First-principles data

| Compound | Symmetry | System | Theory | Remark | Result |
|---|---|---|---|---|---|
| Mg₄YPt₂ | P4₂/mnm | - | PET-OMAD-S (machine-learned potential) | - | volume 19.8 Å³/atom |
| ZrOsAs | P31m | P incorporated on the As sublattice (P_As) (next to 6 Os and 3 Zr), 1 out of 9 | MS-B86bl | doubtful: the cell's symmetry or starting geometry may have kept it from a lower structure | density of states within about 0.4 eV of the Fermi level 0.479 states/eV per atom |